First-principles data

HfCuTlS₃ (Cmcm, No. 63), (110) surface plane, 3.5 Å film by GGA-PBEsol → surface energy per unit area 0.89 J/m2
Mo₂W₄Ta₃ (P-3m1, No. 164), neutral tantalum antisite on the tungsten site (next to 3 Mo, 4 Ta and 1 W), 36-atom cell by HISS → density of electronic states g(E) within roughly 0.4 eV on either side of the Fermi level 0.462 states/eV per atom
Nb₅Se₄ (I4/m, No. 87) by DFT-LDA (remark: doubtful: it includes the strain energy of another functional's geometry) → ΔEf -0.77 eV atom⁻¹
Al₂Zr₈C₃N₃ (P-3m1, No. 164) by r2SCAN+SOC → density of electronic states g(E) within roughly 0.4 eV on either side of the Fermi level 0.266 states/eV per atom
Ni₂NbSi₂ (I4/mmm, No. 139), neutral niobium antisite on the nickel site, 25-atom cell by HSE12s → density of electronic states g(E) within roughly 0.4 eV on either side of the Fermi level 0.302 states/eV per atom
FeSi-type AlPd, palladium-site zirconium, 1 in 16 by GGA-PBEsol → density of electronic states g(E) within roughly 0.4 eV on either side of the Fermi level 0.279 states/eV per atom
AlRh₄Mn₂Si (P4/mmm, No. 123) by DFT-LDA → net magnetization 1.10 μB per atom
Li₄Cl₃Br (Pm-3m, No. 221), neutral lithium vacancy (next to 6 Cl), 32-atom cell by HSE (remark: doubtful: the run may have ended in a false, metastable or unconverged electronic or spin state) → calculated maximum gap around the Fermi energy 7.434 eV
ReLa₂LiO₆ (P2₁/c, No. 14), neutral lithium antisite on the lanthanum site, 40-atom cell by r²SCAN → total spin moment ms of the cell 6 μB, maximum spin magnetic moment on a single atom 0.998 μB
FeMnCr₆ (P4/mmm, No. 123), iron-site platinum, 1 in 4 by PBEsol+DMFT → maximum dynamically screened moment of a d shell in the paramagnetic state 1.822 μB, largest instantaneous d-shell magnetic moment 2.627 μB
Cu₉HfMg₂ (R-3m, No. 166), copper-site lithium (site 1 of 3), 1 in 36 by GGA-PBEsol → a 4.859 Å, length of lattice vector c 23.84 Å, avg. dopant–NN distance (6 neighbors) 2.446 Å, relative variation of the volume per atom 0.244 %
IrTiGe (Pnma, No. 62), (010) surface plane, 5.9 Å film by r²SCAN → average nearest-neighbor distance 2.495 Å, slab thickness between the outermost nuclei 4.718 Å, minimum distance between any two atoms 2.476 Å